## GaB3N2P2, 2D sheet, +2% uniaxial strain in its plane, at right angles to a shortest lattice vector
DFT (PBEsol) results
remark: doubtful
ionization potential (IP): 5.10 eV

## D03 Fe3Ge, +1.5% uniaxial strain along [111]
PBEsol+DMFT results
largest persistent d-electron local moment in the paramagnet: 2.356 Bohr magnetons
largest unscreened (instantaneous) d-shell local moment: 2.611 Bohr magnetons

## Ni2Pd3PtFe2 [Pmmm]
r2SCAN meta-GGA results
density of states N(E) averaged over approximately EF ± 0.2 eV: 0.650 states/eV per atom
degree of spin polarisation around EF: -56.10 %
largest local spin magnetic moment μ_spin: 3.414 Bohr magnetons

## Zn2Rh4TiGe [P4/mmm], +1% biaxial strain in the (001) plane
r2SCAN meta-GGA results
atomic volume: 13.7 Å^3/atom

## ordered Si0.5Ge0.3Sn0.2 [Cm], +1.5% uniaxial strain along [001]
DFT (PBEsol) results
atomic volume: 23.5 Å^3/atom

## GaTiH6 [R-3m]
DFT (PBEsol) results
avg. NN distance rNN: 1.684 Å
lattice constant a: 3.680 Å
average distance from the H site to its 2 nearest neighbors: 1.611 Å

## AuKSe2O8 [P-1]
HSE06 hybrid DFT results
computed bandgap energy: 3.86 eV

## rock-salt CsF
DFT-LDA results
remark: doubtful
electron band mass: 0.56 m_0